AlO₄ScZn in R3m by r²SCAN -> average electron effective mass 0.43 mₑ
K2PbO3 in Cmcm by GGA-PBEsol -> average electron effective mass 0.45 mₑ
Ga₂NbSc in Pmmm by GGA-PBEsol -> density of states within about 0.2 eV of the Fermi energy 0.610 states/eV per atom, mean Fermi speed 4.166 10⁵ m/s
Cu₂Ni in Fm3̄m by GGA-PBEsol (remark: without LO-TO splitting) -> highest Γ-point phonon frequency 275 cm^-1
ordered W₀.₂₅Mo₀.₇₅Te₂ in Pmm2, biaxially strained by +2% in the (010) plane by r²SCAN -> calculated bandgap energy 0.62 eV
Sc3Al2N5 in C2/m, +0.75% uniaxial strain along [100] by GGA-PBEsol -> unit-cell parameter a 10.15 angstrom, b 3.044 angstrom, lattice parameter c 7.490 angstrom, theoretical density 4.245 g/cm3, mean NN distance 2.117 angstrom, shortest bond length from Al to its first coordination sphere 2.085 angstrom
MoO₂ in Fm3̄m by LAK -> maximum local spin moment 1.861 μ_B
AsTe in Fm-3m, -0.5% biaxial strain in the (111) plane by GGA-PBEsol -> average volume per atom 24.8 Å³/atom
Ge₂Si in C2/m, under 4 GPa by GFN1-xTB (tight binding) -> lowest zone-centre optic mode frequency (negative when imaginary) 63.49 cm^-1
ordered W₀.₅Mo₀.₅N in Pmm2, +2% uniaxial deformation along [100] by r²SCAN -> longest N–neighbour distance in the first coordination sphere 2.224 angstrom, mean transverse normal strain -0.456 %
LaYAl2O6 in I-42m, -3.6% uniaxial strain along [100], other dimensions held by GGA-PBEsol -> direction-averaged hole mass m_h (harmonic mean) 0.954 mₑ, strain energy 17.04 meV/atom, uniaxial stress (tension positive) -15.02 GPa
ordered Mg₂Ge₀.₅Si₀.₅O₄ in F4̄3m by GGA-PBE -> average electron effective mass 0.34 mₑ